Task: estimate the r²SCAN result for monoclinic KLa$_5$V$_2$O$_{13}$ (C2/m, #12).
Answer: elastic constant C$_{44}$ 35.0 GPa, elastic constant C$_{55}$ 33.6 GPa, elastic constant C$_{66}$ 29.9 GPa, elastic constant C$_{15}$ 8.9 GPa, elastic constant C$_{25}$ 2.5 GPa and elastic constant C$_{35}$ -0.4 GPa